[AMSET without the carriers' screening of phonons (r2SCAN's bands fitted to HSE06's, with spin-orbit coupling)] ordered ZnSe0.25S0.75 (R3m): hole mobility at 600 K (AMSET) = 14 cm² V⁻¹ s⁻¹, maximum p-type power factor at 600 K from AMSET = 3.5 μW/(cm K²), AMSET thermopower at 600 K for 10¹⁹ cm⁻³ hole doping = 334 μV/K, ZT_max (p-type, T = 600 K, κph assumed) = 0.17, AMSET hole mobility along the second-best axis at 600 K = 21 cm² V⁻¹ s⁻¹, intrinsic hole–polar-phonon scattering rate at 600 K = 159.3 per ps
[PBEsol] Ca2Pd2Ge (Fdd2): smallest principal value of the phonon-limited resistivity tensor at 300 K = 37.29 uOhm cm, electrical resistivity anisotropy ratio (max/min) = 4.22, phonon contribution to the electrical resistivity at 77 K (Ziman formula) = 11.15 uOhm cm, temperature coefficient of the phonon-limited resistivity at 300 K = 0.350 % per K, electron mean free time in the Drude model at 300 K = 19.0 fs, unscreened plasma energy ħω_p calculated with the PBEsol functional = 2.10 eV
[r2SCAN+rVV10] Ga2BiP (I-42d), (110) surface: ionization potential = 4.76 eV
[r2SCAN] Ti5Ir3 (111) (P4/mmm): vacuum work function = 4.13 eV
[r2SCAN] Ag7Au2 (P-31m): enthalpy of formation = -0.04 eV per atom
[r2SCAN] Ca2BiF (P21/c): enthalpy of formation = -2.26 eV per atom
[r2SCAN+rVV10] InSn2I5 (I4/mcm), (111) surface: surface energy = 0.23 J/m²
[r2SCAN] double perovskite Ba2LuSbO6 (211): surface energy = 1.61 J/m²
[Boltzmann equation in r2SCAN+rVV10] Cu2ZnSiTe4 (I-4): coherence fraction κC/(κP + κC) at 300 K from r2SCAN BTE calculations = 0.98 %, ratio of largest to smallest principal lattice thermal conductivity at 300 K from the phonon Boltzmann equation at the r²SCAN level = 1.05, lattice thermal conductivity along the least conductive direction at 300 K (BTE, r2SCAN) = 8.41 W/(m·K), mean relative spectral width of the phonon modes at 300 K from Boltzmann transport theory at the r²SCAN level = 1.08 %, mean κ_lat at T = 300 K obtained by solving the phonon Boltzmann equation with r2SCAN force constants = 8.69 W/(m·K)
[strained cells' levels (r2SCAN, without spin-orbit coupling)] AgCuCdSiS4 (I-4): hole deformation potential Ξh = 1.1 eV
[r2SCAN] Sc4TiN5 (C2/m), spin-orbit: if heavy: Allen-Dynes logarithmic average frequency ωln (r2SCAN, any SOC correction included) = 42.6 meV, r2SCAN λ⟨ω²⟩ with spin-orbit correction where applied = 704 meV²
[r2SCAN+rVV10] In5Te (111) (Cm) (remark: perhaps lowered by a distortion): surface energy = 0.35 J/m²